Simulation summary

According to MS-B86bl, CoRh3Si8 (Pm-3m) has a volume of 14.4 Å³/atom.

According to GGA-PBEsol, BaRh3Sn2 (P6/mmm) (remark: without LO-TO splitting) has a top optical phonon of 244 cm-1.

According to GGA-PBEsol, HfPt2O6 (P-31m) has an elastic constant C33 of 215.5 GPa, an elastic constant C44 of 138.2 GPa, a Poisson's ratio (Hill average) of 0.316, a longitudinal speed of sound in a polycrystal of 5.675 km/s, a transverse speed of sound in a polycrystal of 2.944 km/s and an elastic Debye temperature of 437.6 K.

At the SG4 level, ScHfN2 (R-3m) shows a volume of 11.2 Å³/atom.